| formula | space group | case | method | remark | result |
|---|---|---|---|---|---|
| α-cristobalite SiO2(101) at a hydroxyl coverage of 4.9 nm⁻² (one OH per silanol Si) | - | reaction O-AlMe2* + AcOH → O-AlMe(OAc)* + CH4 (co-reactant's ligand exchange; following O-H* + AlMe3 → O-AlMe2* + CH4; the grafted Al is bonded to one O and one OH of the surface), cell area 1.63 nm² | transition-state theory on r2SCAN+rVV10 | this method missed its lab check on barriers | base-10 log of the elementary-step rate constant, in s⁻¹, from the adsorbed initial state at 100 °C 10.0; base-10 log of the elementary-step rate constant, in s⁻¹, from the adsorbed initial state at 200 °C 10.8; base-10 log of the elementary-step rate constant, in s⁻¹, from the adsorbed initial state at 300 °C 11.2; base-10 log of the elementary-step rate constant, in s⁻¹, from the adsorbed initial state at 400 °C 11.6 |
| a-InZnO (In:Zn = 1:3) | - | In atom (bonded to 5 O; to 6 O without the defect; 2.20 Å from the defect) at an O vacancy (charge 0; the missing O was bonded to 1 In and 3 Zn; nearest metals Zn at 1.8 Å, Zn at 1.9 Å, In at 2.2 Å, Zn at 2.8 Å and Zn at 3.4 Å) | LAK on r2SCAN geometries | such values missed their lab check, which had only other elements; a learned potential made the glass | ¹¹⁵In nuclear quadrupole coupling constant (C_Q) -282 MHz |
| zinc-blende AlAs | F-43m | interstitial H, net spin 0 μB at charge +1 and 1 μB at charge 0 | hybrid DFT (HSE06) | one charge is never the lowest (negative U); one vibration describes it poorly; from an extrapolated curve; such values missed their lab check | dimensionless Huang–Rhys coupling constant S for the defect relaxing in charge state 0 from its charge +1 geometry 28 |
| Ir(111)-(2×2) with 0.25 ML of O in fcc sites | - | surface Ir atom (bonded to O and 9 Ir, and to O of the adsorbate; 1.1 Å below the adsorbate-free surface's top heavy atom; one of 2 alike) beside intact adsorbed HCHO, adsorbed at a surface density of 0.98 × 10¹⁴ per cm² | r2SCAN ΔSCF on r2SCAN+rVV10 geometries | at best metastable, as a reacted form is lower | Ir 4f7/2 binding energy (referenced to the Fermi level, calibrated to one measured line) 61.05 eV; Ir 4f7/2 BE shift from the substrate signal 0.24 eV; Ir 4f7/2 CLS in the initial-state approximation, relative to the substrate peak 0.16 eV; final-state contribution to the Ir 4f7/2 core-level shift relative to the substrate peak 0.08 eV |
| GaAl3P4 | P-43m | gold on the gallium site (Au_Ga), chemically ordered alloy | DD-RSH-CAM | - | no-phonon line energy for hole trapping by the defect in charge state -2 1.43 eV; lattice relaxation energy for hole capture by the -2 charge state 0.20 eV; mean phonon energy ħω for hole capture at q = -2 39 meV; HR factor S, lower limit (h⁺ capture, charge state -2) 5.1; classical barrier height E_b for nonradiative h⁺ capture at q = -2 1.86 eV; E_em (radiative h⁺ capture, initial charge -2) 1.22 eV |
| amorphous Al3O3N | - | one N2 molecule, at one cell's bottleneck, in a ring of 5 Al, 1 N and 4 O atoms, centred 1.27 Å from the nearest atom of the undisturbed glass, closest contact N to Al 2.04 Å, at the transition state | r2SCAN+rVV10 | a learned potential made the glass; bonds of the glass change; for the intact gas, which may also react with the glass; the gas is partly an ion, which semilocal DFT favours; one of the path's saddles is unconfirmed, so the barrier may be too low; a lower path may be missing | guest harm. vib. freq. (highest, glass fixed) 2190 1/cm; 2nd highest harmonic vibrational wavenumber of the guest in the rigid glass 500 1/cm; 3rd highest harmonic frequency of the guest (host atoms fixed) 420 1/cm; 4th highest harmonic frequency of the guest (host atoms fixed) 370 1/cm; 5th highest harmonic frequency of the guest (host atoms fixed) 320 1/cm |
| free-standing 2H-MoS2 monolayer with Ca at the Mo site | - | - | hybrid DFT (HSE06) | may be a broken-symmetry spin state; such sites, shapes and spins missed their lab check | N_↑ − N_↓ (q = -2) 0.0 Bohr magnetons |
| the aqueous cleavage of the B-O bond of BF2-OSi(OH)3 (a cluster model of borosilicate glass) by HF with H3PO4 | - | 3 further explicit waters, etchant at 1 mol/L, its parts already together, associative path | LC-ωPBE-D3(BJ)/SMD//B3LYP-D4 | this method missed its lab check; in ωB97M-V/SMD it lies below a neighboring minimum, so is no barrier from that side | G(TS1) − ΣG(isolated reactants) at 25 °C (B–F bond formation and 2 H transfers) 19.5 kJ/mol; ΔG(separated reactants → TS2) at 25 °C (H transfer) -32.0 kJ/mol |
| antiparallel bilayer of CdI2-type ZnBr2 on GaSe in AbbA BaC stacking | - | stacking listed bottom to top, anions in uppercase, layers strained to a common in-plane lattice constant | DFT (LDA) | not checked against measurements | energy of the valence band top measured from the vacuum level above -5.895 eV; vacuum-aligned CBM (top-side vacuum reference) -3.900 eV |
| N diffusion along the Σ7 (21-30)[0001] symmetric tilt grain boundary in hcp Ru | - | - | RPBE | the same calculation in r2SCAN missed its lab check | energy of substitutional N above the most favourable N configuration there 0.76 eV; interstitial nitrogen energy relative to the most stable nitrogen state there 0.00 eV |
| tantalum disilicide | P6_222 | isolated [0001] wire in vacuum, 0.47 nm in diameter,, 8 atoms/cell, cell formula Ta3Si5 | RPBE on rescaled r2SCAN geometries | - | electronic density of states at the Fermi energy, N(E_F) 0.745 states/(eV atom) |
| SiO2 on the polar planes of GaN | - | Si atom (bonded to 3 O at 1.60 to 1.97 Å and 1 Si at 2.39 Å; 0.9 Å from the defect's centre; 2.0 Å into the amorphous SiO2 from the interface at the N face (000-1) of GaN) at an O vacancy (charge 0; 2.7 Å into the amorphous SiO2 from the interface at the N face (000-1) of GaN) in a stack | HSE06 ΔSCF | atoms' shifts narrowly missed their lab check; one small model of the interface; the frozen core made Si's shifts 12% too large in test molecules | Si 2p XPS peak shift toward higher binding energy from the average position inside the amorphous SiO2 before the defect is introduced -0.09 eV |